Crystal	Space group	Case	Functional	Remark	Result
WZr15O9N16	#146	neutral nitrogen vacancy (V_N)	PBEsol	-	change of the net moment by a vacancy 0.00 μB
(11-1) Sn2CoPr surface	#11	-	r2SCAN	-	work function 4.0 eV
CuNi2Ti	#194	-	r2SCAN	-	density 7.87 g/cm³; energy above competing phases 358 meV/atom; cohesive energy 4.46 eV/atom; states at Fermi level 0.77 per eV per atom
(010) AlGa3Ba12Te2O24 surface	#65	-	r2SCAN+rVV10	-	semilocal electron affinity 0.43 eV; semilocal ionisation energy 3.12 eV
ordered Hf0.75Zr0.25O2	#1	-	an optimally tuned hybrid (PBE-based)	-	tuned share of exact exchange at short range 26.6 %; spread of the Wannier function that it's tuned on 1.07 Å²
(201) Mg3S2O12Se surface	#63	-	r2SCAN	may be polar	surface energy 0.9 J/m2
InBi3Te6	#160	bromine dopant on a tellurium site (Br_Te)	a hydrogen-like model (on r2SCAN+rVV10's band mass)	a hydrogen-like estimate	defect's deepest level by HSE06, from the nearer band edge 0.00 eV; Br's donor level below the conduction-band bottom, by HSE06 0.00 eV
(001) PdRhBaGe2 surface	#22	slab: large	r2SCAN	-	adsorption energy of H by r2SCAN 0.09 eV; adsorption energy of CO by r2SCAN -0.80 eV; adsorption energy of H less that of CO by r2SCAN 0.88 eV
Mo2Ta2KSi8N16	#63	-	r2SCAN	-	formation energy -1.2 eV/atom
Li2GeO6H6	#147	-	the RPA on parting layers (on PBEsol's orbitals, with r2SCAN+rVV10's spacing and relaxation)	-	exfoliation energy by the RPA 26.3 meV/Å²
Mo3N4	#194	no spin	r2SCAN+rVV10	-	theoretical band gap 0.0 eV
thulium orthotantalate	#13	-	HSE06	4f levels left out	theoretical least direct gap 6.12 eV
thallous arsenate	#173	-	HSE06	-	net magnetic moment 0.0 μB/atom
AgBeGaO3	R3m	(11-20) surface	r2SCAN	-	surface energy 1.0 J/m2
cubic TaSrO3	-	-	r2SCAN	-	volume 13 Å³/atom
(150) Cu2SrSi surface	#63	-	r2SCAN	-	work function 3.2 eV
Mg3C4H4I6	P-3	-	HSE06	-	theoretical band gap 2.5 eV
Zr28Ti8In9Pb3C20Bi8As	P3m1	-	r2SCAN	-	net magnetic moment 0.0 μB/atom
BiSbS3	Pnma	neutral S vacancy, S-rich	r2SCAN+rVV10	-	formation energy 1.8 eV
Zr4Ge5As	#63	-	r2SCAN	-	volume 19 Å³/atom
IrCuB	Fdd2	-	r2SCAN	-	density 12.62 g/cm³; energy above competing phases -40 meV/atom; cohesive energy 5.95 eV/atom; states at Fermi level 0.16 per eV per atom
Sb7Te	R3m	-	r2SCAN+D4	-	density 6.65 g/cm³; energy above competing phases 52 meV/atom; states at Fermi level 0.38 per eV per atom
Cd2RbCsBrCl5	#26	-	r2SCAN+rVV10	-	volume 29 Å³/atom
CrGd2SiO8	#82	-	r2SCAN	-	density 6.18 g/cm³; cohesive energy 6.22 eV/atom